DFT results

Q: What does r²SCAN shifted to the HSE06 gap give for barium zinc oxysulfide (BaZnOS) (space group Cmcm)?
A: The long-wavelength index of refraction is 2.14, the ε∞ is 4.57, the refractive index n (λ = 589 nm) is 2.21, the zero-frequency electronic birefringence Δn(0) is 0.150, the birefringence at a wavelength of 589 nm is 0.176 and the Vd is 23.

Q: What does r2SCAN meta-GGA give for Co₃NiSi₈ (space group Pm-3m)?
A: The 450 nm reflectance is 38 %, the 550 nm reflectance is 29 %, the 633 nm reflectance is 23 % and the 650 nm reflectance is 23 %.